First-principles data

ScAl7N8 (Cm), point defect Au_i, an ordered alloy
functional: HSE06 hybrid DFT
Au–N nearest-neighbour bond length for charge +3: 2.12 Å
Au–N nearest-neighbour bond length for charge +1: 1.96 Å
Au–N nearest-neighbour bond length for charge -1: 2.14 Å
Au–N nearest-neighbour bond length for charge -2: 2.14 Å
Au–Al nearest-neighbour bond length for charge -3: 2.19 Å

InAl7N8 (Cm), point defect Au_In, an ordered alloy
functional: r2SCAN meta-GGA
Au–N nearest-neighbour bond length for charge -1: 2.17 Å
Au off-site displacement, q = -1: 0.17 Å
Au–N nearest-neighbour bond length for charge -2: 2.15 Å
Au off-site displacement, q = -2: 0.34 Å